Zr5FeSb3 (space group #193), Co replacing Fe, 1 in 4 | DFT (PBEsol) (remark: doubtful) | total spin moment m_s of the cell 2.211 μ_B
NaYP2O7 (space group #4), Ge replacing P (site 1 of 2), 1 in 8 | DFT (PBEsol) | total spin moment m_s of the cell 0.998 μ_B | max. atomic spin moment m_s 0.237 μ_B
Na2IrF6 (space group P-31m), neutral Na vacancy, 27-atom cell | PBEsol+SOC (remark: doubtful: the moment doesn't fit the electron count, so bands are partly filled on this k-mesh) | total spin moment m_s of the cell 1.701 μ_B | max. atomic spin moment m_s 0.383 μ_B | magnitude of the largest atomic orbital magnetic moment 0.314 μ_B
PdCl2, neutral Pd antisite on the Cl site in a sheet, 36-atom cell | r2SCAN+rVV10 | total spin moment m_s of the cell 1 μ_B | max. atomic spin moment m_s 0.346 μ_B
ordered AlAs0.875Sb0.125 (space group #8), Pb replacing Al (site 5 of 8), 1 in 16 | r2SCAN meta-GGA (remark: doubtful) | total spin moment m_s of the cell 0.333 μ_B | max. atomic spin moment m_s 0.039 μ_B
Y6RuI10 (space group #2), neutral Ru antisite on the I site (site 2 of 5), 34-atom cell | DFT (PBEsol) | total spin moment m_s of the cell 1 μ_B | max. atomic spin moment m_s 0.115 μ_B
HgCoC4N4S4 (space group I-4), B substituting for C, 12.5% B | TASK | total spin moment m_s of the cell 6.987 μ_B | max. atomic spin moment m_s 2.890 μ_B
ordered AlP0.2Sb0.8 (space group #82), neutral vacant Al site (next to 4 Sb), 40-atom cell | DFT (PBEsol) (remark: doubtful: the moment doesn't fit the electron count, so bands are partly filled on this k-mesh) | total spin moment m_s of the cell 0.745 μ_B | max. atomic spin moment m_s 0.056 μ_B